DFT results

Crystal & System & Method & Remark & NH$_2$-radical binding energy (bound if >0), q = +1 before and after binding [eV] \\
\hline
Ga dangling bond (backed by three N) with added NH2 near the interface of Al2O3 on Al0.25Ga0.75N(0001) & 0.8 Å deep in Al$_{0.25}$Ga$_{0.75}$N, interface 1, Ga-face (0001) Al$_{0.25}$Ga$_{0.75}$N/Al$_2$O$_3$ & hybrid DFT (HSE06) & one site in one model; the site was built around H, so may be tight; a lower structure may be missing; its depth differs with its charge; not checked against measurements & 0.82 \\